Calculated properties

[r2SCAN+rVV10] Ca- and Ta-codoped o-HfO2 (Pca2₁), Ca at 6.25% and Ta at 12.5% of the cation sublattice, stress-free cell, one SQS of composition Hf26Ta4Ca2O64, uniform +P to -P reversal, polar ↔ spacer layers (remark: not checked against measurements): switching barrier = 69.5 meV per formula unit, energy of the reversed state relative to the start, with the dopants left in place = 4.4 meV per formula unit, spontaneous polarization (half the charge switched along c) = 53.5 μC/cm²